Computed values

Crystal, Functional, Result
NbC/HfO₂ (2.8 nm)/SiO₂ (0.6 nm) with 1 N in the oxygen plane, our DFT code (LDA), threshold gate voltage -0.240 V; log10 of the gate leakage current density -5.02 A/cm²; EWF 3.97 eV; work of separation W_sep 5.40 J/m²
"NbN on 1.8 nm HfO2 and 1 nm SiO2, cap plane with 1 Al, oxygen plane with 3 N, second plane with 2 vacant", our DFT code (r²SCAN), threshold gate voltage -0.220 V; log10 of the gate leakage current density -3.38 A/cm²; EWF 4.00 eV
"ZrN on 2.3 nm HfO2 and 0.7 nm SiO2, cap plane with 1 Ti, oxygen plane with 3 vacant, contact plane with 4 vacant, second plane with 2 O", our DFT code (LDA), threshold gate voltage -0.108 V; log10 of the gate leakage current density -4.20 A/cm²; EWF 4.10 eV; work of separation W_sep 7.65 J/m²
TiN/HfO₂ (2.9 nm)/SiO₂ (0.4 nm) with 1 Al and 1 Y in the cap plane and 1 Pd and 1 Ru in the contact plane, drift-diffusion with the PBEsol/HSE06 barrier, threshold gate voltage 0.356 V; channel carrier density ns 5.43 10¹²/cm²
"TiC on 2.5 nm HfO2 and 0.7 nm SiO2, oxygen plane with 3 N, contact plane with 4 Al", VASP (PBE), threshold gate voltage -0.0597 V; log10 of the gate leakage current density -5.27 A/cm²; EWF 4.16 eV
"WC/HfO₂/SiO₂ (t_HfO₂ = 2.3 nm, t_SiO₂ = 0.7 nm)", our DFT code (LDA), threshold gate voltage -0.00863 V; log10 of the gate leakage current density -4.67 A/cm²; EWF 4.20 eV; work of separation W_sep 2.50 J/m²
"TaC on a 2.5 nm/0.5 nm HfO₂/SiO₂ gate dielectric (3 O-plane N, 4 contact-plane Ir)", VASP (PBE), threshold gate voltage 0.496 V; log10 of the gate leakage current density -7.04 A/cm²; EWF 4.70 eV
"VN on 1.8 nm HfO2 and 0.7 nm SiO2, cap plane with 1 Sc, oxygen plane with 3 vacant, contact plane with 4 vacant", our DFT code (LDA), threshold gate voltage 0.198 V; log10 of the gate leakage current density -3.44 A/cm²; EWF 4.40 eV; work of separation W_sep 8.19 J/m²